HoB6 (#221) was studied in r2SCAN meta-GGA, where its crystal density equals 5.63 g/cm3, its energy relative to competing phases equals 40 meV/atom and its DOS at EF equals 0.11 per eV per atom. Measurements on it find a density of 5.56 g/cm³ (cubic).
Within r2SCAN meta-GGA, ordered FeGa0.25Al0.75 (#47) is found to have a crystal density of 6.08 g/cm3, an energy relative to competing phases of -4 meV/atom, a cohesive energy Ec of 4.26 eV per atom and a DOS at EF of 0.22 per eV per atom.
Within r2SCAN meta-GGA, VCo4Be3 (#166) is found to have a crystal density of 6.99 g/cm3, an energy relative to competing phases of 32 meV/atom, a cohesive energy Ec of 4.60 eV per atom and a DOS at EF of 0.36 per eV per atom.
Cs2SiAs2 (#72) was studied in r2SCAN meta-GGA, where its crystal density equals 4.08 g/cm3, its energy relative to competing phases equals -99 meV/atom and its cohesive energy Ec equals 2.96 eV per atom.
HfNb5C4 (C2/m) was studied in r2SCAN meta-GGA, where its crystal density equals 8.59 g/cm3, its energy relative to competing phases equals 70 meV/atom, its cohesive energy Ec equals 7.55 eV per atom and its DOS at EF equals 0.37 per eV per atom.
Nb6PdGa (#200) was studied in r2SCAN meta-GGA, where its crystal density equals 8.82 g/cm3, its energy relative to competing phases equals 43 meV/atom, its cohesive energy Ec equals 5.87 eV per atom and its DOS at EF equals 1.20 per eV per atom.
Within vdW-DF-cx, Na3HgF6 (#146) is found to have a crystal density of 4.25 g/cm3, an energy relative to competing phases of 30 meV/atom and a DOS at EF of 0.91 per eV per atom.
Within r2SCAN meta-GGA, YGa3N4 (#8) is found to have a crystal density of 5.66 g/cm3, an energy relative to competing phases of 220 meV/atom and a cohesive energy Ec of 4.73 eV per atom.
BaTi2O5 (#5) was studied in r2SCAN+rVV10, where its crystal density equals 5.15 g/cm3, its energy relative to competing phases equals 6 meV/atom and its cohesive energy Ec equals 6.74 eV per atom. As measured, it has a density of 5.2 g/cm³ (monoclinic, single crystal).
Ba3Fe2WO9 (P63/mmc) was studied in r2SCAN+U, where its crystal density equals 6.95 g/cm3 and its energy relative to competing phases equals 29 meV/atom.
Within r2SCAN+rVV10, Rb3LaSb2O6 (#164) is found to have a crystal density of 4.85 g/cm3, an energy relative to competing phases of -53 meV/atom and a cohesive energy Ec of 4.63 eV per atom.
TmTa2Fe9 (#166) was studied in r2SCAN meta-GGA, where its crystal density equals 10.43 g/cm3, its energy relative to competing phases equals 5 meV/atom and its DOS at EF equals 0.48 per eV per atom.
AcPtGe3 (#107) was studied in r2SCAN+rVV10, where its crystal density equals 10.20 g/cm3, its energy relative to competing phases equals -22 meV/atom, its cohesive energy Ec equals 5.24 eV per atom and its DOS at EF equals 0.24 per eV per atom.
Ni2PdSi (#63) was studied in r2SCAN meta-GGA, where its crystal density equals 8.67 g/cm3, its energy relative to competing phases equals 44 meV/atom, its cohesive energy Ec equals 4.97 eV per atom and its DOS at EF equals 0.51 per eV per atom.
Within r2SCAN meta-GGA, Ti2Tc3 (#139) is found to have a crystal density of 8.78 g/cm3, an energy relative to competing phases of -22 meV/atom, a cohesive energy Ec of 6.13 eV per atom and a DOS at EF of 0.41 per eV per atom.
BaIn2Te4 (#66) was studied in r2SCAN meta-GGA, where its crystal density equals 5.33 g/cm3, its energy relative to competing phases equals -54 meV/atom and its cohesive energy Ec equals 3.26 eV per atom.